Calculated properties

| crystal | space group | method | result |
|---|---|---|---|
| Cu2AgAu4 | No. 55 | r2SCAN | absorptive part of the interband relative permittivity at 0.5 eV 33; absorptive part of the interband relative permittivity at 0.75 eV 39; absorptive part of the interband relative permittivity at 1 eV 27; absorptive part of the interband relative permittivity at 1.25 eV 16; absorptive part of the interband relative permittivity at 1.5 eV 9.9; absorptive part of the interband relative permittivity at 2 eV 8.9 |
| Ti6OS2 | No. 12 | r2SCAN | absorptive part of the interband relative permittivity at 0.5 eV 87; absorptive part of the interband relative permittivity at 0.75 eV 61; absorptive part of the interband relative permittivity at 1 eV 50; absorptive part of the interband relative permittivity at 1.25 eV 37; absorptive part of the interband relative permittivity at 1.5 eV 29; absorptive part of the interband relative permittivity at 2 eV 22 |
| Rh5In6 | Immm | r2SCAN | absorptive part of the interband relative permittivity at 3 eV 9.2; absorptive part of the interband relative permittivity at 5 eV 8.7 |
| La2RhZnIn | No. 11 | r2SCAN | absorptive part of the interband relative permittivity at 3 eV 12; absorptive part of the interband relative permittivity at 5 eV 7.7 |
| Ba3Ga2Ge2 | No. 12 | r2SCAN | absorptive part of the interband relative permittivity at 3 eV 13; absorptive part of the interband relative permittivity at 5 eV 6.2 |
| Co5PtS8 | No. 216 | r2SCAN | absorptive part of the interband relative permittivity at 0.5 eV 33; absorptive part of the interband relative permittivity at 0.75 eV 51; absorptive part of the interband relative permittivity at 1 eV 22; absorptive part of the interband relative permittivity at 1.25 eV 13; absorptive part of the interband relative permittivity at 1.5 eV 14; absorptive part of the interband relative permittivity at 2 eV 16 |
| HfTiCAs | No. 164 | r2SCAN | absorptive part of the interband relative permittivity at 3 eV 14; absorptive part of the interband relative permittivity at 5 eV 11 |
| Sc5RhGa4 | No. 123 | r2SCAN | absorptive part of the interband relative permittivity at 0.5 eV 22; absorptive part of the interband relative permittivity at 0.75 eV 23; absorptive part of the interband relative permittivity at 1 eV 30; absorptive part of the interband relative permittivity at 1.25 eV 44; absorptive part of the interband relative permittivity at 1.5 eV 36; absorptive part of the interband relative permittivity at 2 eV 23 |
| Ca2NiPt3Al4 | P-4m2 | r2SCAN | absorptive part of the interband relative permittivity at 3 eV 6.0; absorptive part of the interband relative permittivity at 5 eV 5.4 |
| SbS | No. 164 | r2SCAN+rVV10 | absorptive part of the interband relative permittivity at 0.5 eV 9.0; absorptive part of the interband relative permittivity at 0.75 eV 6.3; absorptive part of the interband relative permittivity at 1 eV 8.2; absorptive part of the interband relative permittivity at 1.25 eV 8.3; absorptive part of the interband relative permittivity at 1.5 eV 9.4; absorptive part of the interband relative permittivity at 2 eV 16 |
| Sc3Au11 | Immm | r2SCAN | absorptive part of the interband relative permittivity at 3 eV 12; absorptive part of the interband relative permittivity at 5 eV 7.0 |
| Pd7AuP2 | No. 139 | r2SCAN | absorptive part of the interband relative permittivity at 0.5 eV 75; absorptive part of the interband relative permittivity at 0.75 eV 44; absorptive part of the interband relative permittivity at 1 eV 35; absorptive part of the interband relative permittivity at 1.25 eV 25; absorptive part of the interband relative permittivity at 1.5 eV 17; absorptive part of the interband relative permittivity at 2 eV 14 |